First-principles data

crystal; system; method; remark; BDE(0 K) [eV]
the gas-phase dissociation EtCOMe → CH3CH2C(O)CH2 + H; parent molecule: 2-butanone; r2SCAN-D4//ωB97X-D3(BJ); not checked against measurements; 3.86